Crystal & System & Functional & Remark & Valence band offset between the electrode Fermi level and the oxide VBM [eV] \\
\hline
stack of amorphous HfO2 and amorphous SiO2 between TiN(001) electrodes with 1.7 more O per nm² & interface 2 (with the amorphous SiO2) & LAK & one small model of the interface; the same calculation in HSE06 failed its lab check on electron barriers & 3.68 \\
stack of monoclinic HfO2(010) between Pt(111) electrodes & interface 1 & LAK & one small model of the interface; run without spin; the same calculation in HSE06 failed its lab check on electron barriers & 2.42 \\
a stack of amorphous SiO2 between Mo(110) electrodes with 1.8 more O per nm² & interface 1 & HSE06 hybrid DFT & one small model of the interface; this method failed its lab check on electron barriers & 4.43 \\
a-HfO$_2$ dielectric layer contacted on both sides by TaN(001) & interface 1 & r2SCAN meta-GGA & one small model of the interface; the same calculation in HSE06 failed its lab check on electron barriers & 3.52 \\
a stack of amorphous Al2O3 between Ru(0001) electrodes & interface 1 & DFT (PBEsol) & one small model of the interface; the same calculation in HSE06 failed its lab check on electron barriers & 1.99 \\
a stack of amorphous SiO2 between Pt(111) electrodes & interface 1 & LAK & one small model of the interface; run without spin; the same calculation in HSE06 failed its lab check on electron barriers & 3.02 \\
stack of monoclinic HfO2(010) between TiN(001) electrodes & interface 2 & HSE06 hybrid DFT & one small model of the interface; this method failed its lab check on electron barriers & 4.63 \\
stack of orthorhombic Hf0.5Zr0.5O2 between TiN(111) electrodes & interface 1 & LAK & one small model of the interface; the same calculation in HSE06 failed its lab check on electron barriers & 4.08 \\